* CH2F2 on α-quartz SiO2(0001) with 9.7 geminal silanols per nm², adsorbed without dissociation, 0.70/nm²: r2SCAN+rVV10 (remark: this method missed its lab check) electronic adsorption energy ΔE_ads, exothermic negative -0.30 eV